Task: estimate the GGA-PBEsol result for SiC [P63mc] (4H, uniaxial compressive stress along [0001]) (remark: the structure may change to another form before the highest stress).
Answer: true compressive stress (at 20% compressive strain) 84.9 GPa and true compressive stress (at 22% compressive strain) 84.6 GPa

Q: What does RPBE give for NiSi [Pnma] (MnP-type cell with c > a > b, compressive load parallel to [010], lateral and shear stresses relaxed) (remark: not well converged with the k-mesh, so an early peak may not be real)?
A: The true compressive stress (at 0.8% compressive strain) is 0.58 GPa, the true compressive stress (at 2% compressive strain) is 1.41 GPa, the true compressive stress (at 2.5% compressive strain) is 1.72 GPa, the true compressive stress (at 3% compressive strain) is 1.86 GPa, the true compressive stress (at 3.2% compressive strain) is 1.87 GPa and the true compressive stress (at 3.5% compressive strain) is 1.81 GPa.

Task: estimate the r2SCAN meta-GGA result for TiN [Fm-3m] ([111] compression with full transverse and shear relaxation).
Answer: true compressive stress (at 21% compressive strain) 71.4 GPa and true compressive stress (at 22% compressive strain) 69.1 GPa

Task: estimate the RPBE result for Ta [Im-3m] ([111] compression with full transverse and shear relaxation).
Answer: true compressive stress (at 0.8% compressive strain) 1.52 GPa, true compressive stress (at 2% compressive strain) 3.83 GPa, true compressive stress (at 4% compressive strain) 7.30 GPa, true compressive stress (at 6% compressive strain) 10.5 GPa and true compressive stress (at 8% compressive strain) 15.8 GPa